Calculated properties

According to PET-MAD-S 1.6 (machine-learned potential), LaPdZn (space group Pnma) has a bulk modulus of 70 GPa.
At the DFT (PBEsol) level, Cu₂HPS₄ (space group P1) shows a bulk modulus of 51 GPa.
At the HSE12s level, Hf3C2Si (space group P63/mmc) shows a bulk modulus of 193 GPa.
According to DFT (PBEsol), Au2Cu3Al2 (space group C2/m) has a bulk modulus of 148 GPa.
At the hybrid DFT (HSE06) level, Ti₄N (space group Pm3̄m) shows a bulk modulus of 175 GPa.
At the DFT (PBEsol) level, SrIrZn2 (space group R-3m) shows a bulk modulus of 73 GPa.
According to DFT (r2SCAN), KHI₂ (space group I4/mcm) has a bulk modulus of 11 GPa.
According to PET-OMAD-S (machine-learned potential), BaCa₂Mg (space group P4/mmm) has a bulk modulus of 16 GPa.
According to DFT (r2SCAN), VCrFe2 (space group F-43m) (remark: doubtful) has a bulk modulus of 163 GPa.
At the SevenNet-0 (machine-learned potential) level, FeBi₂SnO₆ (space group P2₁/c) shows a bulk modulus of 123 GPa.
According to PET-MAD-S 1.6 (machine-learned potential), Ti₂W₂AlC₃ (space group P6̄m2) has a bulk modulus of 210 GPa.
According to PET-MAD-S 1.6+D3(BJ) (machine-learned potential), CsNa₂TaS₄ (space group I4̄2m) has a bulk modulus of 25 GPa.
According to PET-OMat-S (machine-learned potential), V₅MoMn₄ (space group P4/mmm) has a bulk modulus of 217 GPa.
According to DFT (r2SCAN), yttrium scandate (YScO₃) (space group Pmn2₁) (remark: doubtful) has a bulk modulus of 158 GPa.
According to DFT (PBEsol), Ni₂AuCu₈ (space group C2/m) has a bulk modulus of 180 GPa.
At the DFT (r2SCAN) level, Sc₃HfZr₂Ru₃Ir₃ (space group Imm2) shows a bulk modulus of 190 GPa.
At the DFT (r2SCAN) level, SrInGeH (space group P3m1) shows a bulk modulus of 45 GPa.
According to PET-OMat-S (machine-learned potential), MgSc₂Co (space group P4/mmm) has a bulk modulus of 62 GPa.
At the MACE-MPA-0 (machine-learned potential) level, LaY4 (space group R-3m) shows a bulk modulus of 39 GPa.
At the DFT (r2SCAN) level, Hf3ZnO (space group Cmcm) shows a bulk modulus of 161 GPa.
According to MACE-MPA-0 (machine-learned potential), Sc₄TaPN₄ (space group Immm) has a bulk modulus of 185 GPa.
According to DFT (PBEsol), Sr5S4Se (space group C2/m) has a bulk modulus of 51 GPa.
At the MACE-MPA-0 (machine-learned potential) level, Nb₂Pt (space group P4/nmm) shows a bulk modulus of 205 GPa.
According to DFT (PBEsol), HgSiO₃ (space group R3̄c) has a bulk modulus of 237 GPa.